DFT results

## tetragonal GeO2(110) with a cubic AlAs(110) overlayer
r2SCAN+rVV10 results
work of separation: 0.847 J/m²
shortest distance across: 1.82 Å
interface dipole: -1.55 eV

## P63/mmc Ta2AlC(0001) on Fm-3m TaN(100)
r2SCAN+rVV10 results
work of separation: 3.91 J/m²
shortest distance across: 2.19 Å
contact potential: 2.08 eV

## rock-salt TbN(100) with a fcc Pt(100) overlayer
r2SCAN+rVV10 results
remark: this method failed a lab check: work of separation
work of separation: 2.75 J/m²

## Pm-3m RuAl(100) on Fm-3m SrO(100)
r2SCAN+rVV10 results
remark: this method failed a lab check: work of separation
work of separation: 1.44 J/m²

## hexagonal ScAl3C3(0001) with an orthorhombic Pd3Te2(010) overlayer
r2SCAN+rVV10 results
remark: this method failed a lab check: work of separation
work of separation: 1.93 J/m²

## cubic GaN(110) with an orthorhombic ScGe2(001) overlayer
r2SCAN+rVV10 results
remark: this method failed a lab check: work of separation
work of separation: 1.89 J/m²

## orthorhombic AlGaN2(010) [wurtzite (10-10)] with a fcc Cu(100) overlayer
r2SCAN+rVV10 results
remark: this method failed a lab check: work of separation
work of separation: 2.18 J/m²

## orthorhombic BaCO3(100) with a hexagonal WN(0001) overlayer
r2SCAN+rVV10 results
remark: this method failed a lab check: work of separation
work of separation: 1.49 J/m²

## 4H SiC(0001)A with a rock-salt GdSb(100) overlayer
r2SCAN+rVV10 results
remark: this method failed a lab check: work of separation
work of separation: 1.93 J/m²

## orthorhombic Mo2C(010) with a hexagonal Cd(0001) overlayer
r2SCAN+rVV10 results
work of separation: 2.39 J/m²
shortest distance across: 2.37 Å
contact potential: -0.529 eV

## monoclinic MgV2O6(10-1) with a tetragonal HfO2(001) overlayer
r2SCAN+rVV10 results
work of separation: 0.733 J/m²
shortest distance across: 2.06 Å
interface dipole: 0.493 eV

## cubic CsHgF3(110) with a tetragonal ZnSnP2(110) overlayer
r2SCAN+rVV10 results
work of separation: 1.26 J/m²
shortest distance across: 1.63 Å
interface dipole: -0.214 eV